crystal  space group  theory  result
Zr3Ta4C7  R3m  r²SCAN  lattice parameter a 3.225 Å; c-axis length 55.48 Å; density 10.78 g/cm^3; nearest-neighbor distance averaged over all atoms 2.265 Å; shortest bond length from C to its first coordination sphere 2.238 Å; longest C–neighbour distance in the first coordination sphere 2.347 Å
WTiSiC3  P3m1  r²SCAN  lattice parameter a 3.177 Å; c-axis length 8.301 Å; density 6.769 g/cm^3; nearest-neighbor distance averaged over all atoms 1.949 Å